{"compound": "Sn2Pb2GeSTe4", "space_group": "Imm2, no. 44", "system": "+1% biaxial strain in the (001) plane, other dimensions held", "method": "r2SCAN meta-GGA", "direction-averaged hole mass mh (harmonic mean) [m0]": 0.107, "elastic strain energy [meV/atom]": 1.932, "direction-averaged in-plane stress σip (positive for tension) [GPa]": 1.035}
{"compound": "Cs2SCl4Br2", "space_group": "I4/mmm", "method": "r2SCAN meta-GGA", "direction-averaged hole mass mh (harmonic mean) [m0]": 1.992, "VRH shear modulus G [GPa]": 7.08, "VRH Young's modulus [GPa]": 17.89, "single-crystal elastic constant C11 [GPa]": 23.88, "single-crystal elastic constant C12 [GPa]": 6.33}
{"compound": "KLaZrSnO6", "space_group": "I-4, no. 82", "system": "-2% biaxial strain in the (110) plane", "method": "DFT (PBEsol)", "remark": "doubtful", "direction-averaged hole mass mh (harmonic mean) [m0]": 1.618}
{"compound": "LiTaF6", "space_group": "P42/mcm", "method": "DFT (PBEsol)", "direction-averaged hole mass mh (harmonic mean) [m0]": 3.656, "VRH shear modulus G [GPa]": 9.16, "VRH Young's modulus [GPa]": 25.06, "single-crystal elastic constant C11 [GPa]": 72.71, "single-crystal elastic constant C12 [GPa]": 14.31}
{"compound": "Cd6TiO8", "space_group": "Fm-3m, no. 225", "system": "at 6 GPa", "method": "MGGAC", "direction-averaged hole mass mh (harmonic mean) [m0]": 0.862}
{"compound": "C3H3N7S3", "space_group": "P-1", "method": "r²SCAN+rVV10", "remark": "doubtful", "direction-averaged hole mass mh (harmonic mean) [m0]": 4.348}
{"compound": "C8H18N4O6", "space_group": "P2_1/c, no. 14", "method": "rVV10", "remark": "doubtful", "direction-averaged hole mass mh (harmonic mean) [m0]": 8.220}
{"compound": "Ba2GaNbO6", "space_group": "P4/mmm, no. 123", "system": "-2.4% uniaxial strain along [100]", "method": "DFT-LDA", "remark": "doubtful", "direction-averaged hole mass mh (harmonic mean) [m0]": 1.369}
{"compound": "HgF2", "space_group": "P42/mnm", "method": "PBEsol+U", "direction-averaged hole mass mh (harmonic mean) [m0]": 2.888}
{"compound": "Ga2TeS", "space_group": "R3m, no. 160", "system": "-1% uniaxial strain along [1-100]", "method": "HSE06+D3", "remark": "doubtful", "direction-averaged hole mass mh (harmonic mean) [m0]": 0.272}
{"compound": "SiGeC2", "space_group": "P3m1, no. 156", "method": "GFN1-xTB (tight binding)", "direction-averaged hole mass mh (harmonic mean) [m0]": 0.788}
{"compound": "15R-ZnS", "system": "-0.75% uniaxial strain along [0001]", "method": "r2SCAN meta-GGA", "direction-averaged hole mass mh (harmonic mean) [m0]": 0.445, "elastic strain energy [meV/atom]": 0.444, "longitudinal stress in uniaxial tension (+) or compression (−) [GPa]": -0.902, "observed": "unstrained ZnS (phase not stated): hole mass 0.59 m_e"}
{"compound": "monoclinic Ag2CO3", "method": "DFT (PBEsol)", "remark": "doubtful: it relaxed to a cell whose proportions differ from the given one's by over 8%", "direction-averaged hole mass mh (harmonic mean) [m0]": 1.064}
{"compound": "C5P4", "space_group": "R3c, no. 161", "method": "rev-vdW-DF2", "direction-averaged hole mass mh (harmonic mean) [m0]": 1.256, "VRH shear modulus G [GPa]": 4.25, "VRH Young's modulus [GPa]": 10.53, "single-crystal elastic constant C11 [GPa]": 10.82, "single-crystal elastic constant C12 [GPa]": 5.65}
{"compound": "MgCdZn2O4", "space_group": "R3m", "system": "+1% biaxial strain in the (11-20) plane", "method": "r2SCAN meta-GGA", "direction-averaged hole mass mh (harmonic mean) [m0]": 0.769, "elastic strain energy [meV/atom]": 1.539, "direction-averaged in-plane stress σip (positive for tension) [GPa]": 2.072}
{"compound": "borazine (BNH2)", "system": "at 1 GPa", "method": "r²SCAN+D3(BJ)", "direction-averaged hole mass mh (harmonic mean) [m0]": 5.707}
{"compound": "Sr3Al2O6", "space_group": "I4/mmm, no. 139", "system": "-1.2% biaxial strain in the (100) plane", "method": "DFT-LDA", "direction-averaged hole mass mh (harmonic mean) [m0]": 1.054}
{"compound": "MgSiAsP", "space_group": "P1, no. 1", "system": "P1 order with 58% unlike pairs", "method": "MGGAC", "direction-averaged hole mass mh (harmonic mean) [m0]": 0.403}
{"compound": "ZrHfSnS6", "space_group": "P3m1, no. 156", "method": "r²SCAN+rVV10", "direction-averaged hole mass mh (harmonic mean) [m0]": 0.868, "VRH shear modulus G [GPa]": 25.30, "VRH Young's modulus [GPa]": 62.09, "single-crystal elastic constant C11 [GPa]": 144.9, "single-crystal elastic constant C12 [GPa]": 31.83}
{"compound": "CH7N7O4", "space_group": "Pc, no. 7", "method": "DFT-LDA", "remark": "doubtful", "direction-averaged hole mass mh (harmonic mean) [m0]": 4.625}
{"compound": "BiNS2F6", "space_group": "Cmmm", "system": "+0.75% shear strain between [100] and [010]", "method": "r²SCAN+D3(BJ)", "remark": "doubtful", "direction-averaged hole mass mh (harmonic mean) [m0]": 1.195}
{"compound": "KAlSTe", "space_group": "I2_12_12_1, no. 24", "method": "r2SCAN meta-GGA", "remark": "doubtful", "direction-averaged hole mass mh (harmonic mean) [m0]": 0.748}
{"compound": "LiZrIrSi", "space_group": "F-43m, no. 216", "method": "r2SCAN meta-GGA", "direction-averaged hole mass mh (harmonic mean) [m0]": 0.657, "VRH shear modulus G [GPa]": 79.24, "VRH Young's modulus [GPa]": 205.4, "single-crystal elastic constant C11 [GPa]": 242.5, "single-crystal elastic constant C12 [GPa]": 130.8}
{"compound": "SrCaSc4O8", "space_group": "Amm2, no. 38", "system": "on the lattice of SrCaY4O8", "method": "r2SCAN meta-GGA", "direction-averaged hole mass mh (harmonic mean) [m0]": 1.446}
{"compound": "La2OS2", "space_group": "P4/nmm, no. 129", "method": "r2SCAN meta-GGA", "direction-averaged hole mass mh (harmonic mean) [m0]": 1.192}
{"compound": "As2O3", "space_group": "R3m", "system": "-3% uniaxial strain along [1-100], other dimensions held", "method": "DFT-LDA", "remark": "doubtful: it relaxed to a cell whose proportions differ from the given one's by over 8%", "direction-averaged hole mass mh (harmonic mean) [m0]": 0.592, "elastic strain energy [meV/atom]": 7.833, "longitudinal stress in uniaxial tension (+) or compression (−) [GPa]": -5.226}
{"compound": "LiF5", "space_group": "I4_1/amd, no. 141", "method": "DFT (PBEsol)", "remark": "doubtful", "direction-averaged hole mass mh (harmonic mean) [m0]": 0.894}
{"compound": "SrLa2TiO6", "space_group": "R-3, no. 148", "system": "on the lattice of SrLa2SnO6", "method": "r2SCAN meta-GGA", "direction-averaged hole mass mh (harmonic mean) [m0]": 1.645, "VRH shear modulus G [GPa]": 48.16, "VRH Young's modulus [GPa]": 119.9, "single-crystal elastic constant C11 [GPa]": 177.7, "single-crystal elastic constant C12 [GPa]": 61.93}
{"compound": "Ag2HfSO6", "space_group": "Fm-3m, no. 225", "system": "at 2.5 GPa", "method": "HLE17", "direction-averaged hole mass mh (harmonic mean) [m0]": 2.312}
{"compound": "Rb2MgF2I2", "space_group": "I4/mmm, no. 139", "method": "DFT (PBEsol)", "remark": "doubtful", "direction-averaged hole mass mh (harmonic mean) [m0]": 0.874}
{"compound": "C18H4F4N4S4", "space_group": "P-1, no. 2", "system": "at 3 GPa", "method": "rVV10", "direction-averaged hole mass mh (harmonic mean) [m0]": 1.389}
{"compound": "SrLa2SnO6", "space_group": "R3", "system": "+2% biaxial strain in the (0001) plane", "method": "mBJ", "remark": "doubtful", "direction-averaged hole mass mh (harmonic mean) [m0]": 1.957}